DFT results

vitreous AlN, reaction Al-N + H2S → Al-SH + H-N of one molecule with one Al-N bond, at one 1.84 Å bond picked for a low transition state, with the attacked Al bonded to 4 N, and the leaving N to 4 Al at angles of 87°, 119° and 125° to the bond, at the transition state
functional: r2SCAN+rVV10
remark: a learned potential made the glass; other bonds change too; the attacked bond doesn't fully break
q_Bader(attacked Al): 2.41 e
q_Bader(leaving N): -2.26 e
Bader charge on the S atom of the molecule: -0.46 e
AIM charge on the hydrogen atom being transferred: 0.09 e

amorphous LaAlO3, reaction Al-O + H2 → Al-H + H-O of one molecule with one Al-O bond, at one 1.78 Å bond picked for a low transition state, with the attacked Al bonded to 4 O, and the leaving O to 3 Al and 1 La at angles of 91°, 92° and 175° to the bond, at the transition state
functional: r2SCAN+rVV10
remark: a learned potential made the glass; the attacked bond doesn't fully break
q_Bader(attacked Al): 2.47 e
q_Bader(leaving O): -1.52 e
QTAIM charge of the molecule's attacking H atom: -0.54 e
AIM charge on the hydrogen atom being transferred: 0.40 e

amorphous Al3O3N, reaction Al-O + HBr → Al-Br + H-O of one molecule with one Al-O bond, at one 1.95 Å bond picked for a low transition state, with the attacked Al bonded to 4 O and 1 N, and the leaving O to 3 Al at angles of 109° and 138° to the bond, before the molecule comes
functional: r2SCAN+rVV10
remark: a learned potential made the glass
q_Bader(attacked Al): 2.50 e
q_Bader(leaving O): -1.67 e

vitreous Zr2Al2O7, reaction Al-O + HCl → Al-Cl + H-O of one molecule with one Al-O bond, bare glass, at a typical 1.81 Å Al–O bond, attacked Al bonded to 5 O, leaving O to 1 Al and 2 Zr at 101° and 125° to the bond
functional: r2SCAN+rVV10
remark: a learned potential made the glass
q_Bader(attacked Al): 2.51 e
q_Bader(leaving O): -1.40 e

vitreous Al2SiO5, reaction Al-O + HCl → Al-Cl + H-O of one molecule with one Al-O bond, at a 1.81 Å Al–O bond taken as representative, attacked Al coordinated to 4 O, leaving O to 1 Si and 2 Al at angles of 112° and 122° to the bond, IS with the molecule adjacent
functional: r2SCAN+rVV10
remark: a learned potential made the glass; other bonds change too
q_Bader(attacked Al): 2.50 e
q_Bader(leaving O): -1.68 e
Bader charge on the Cl atom of the molecule: -0.46 e
AIM charge on the hydrogen atom being transferred: 0.42 e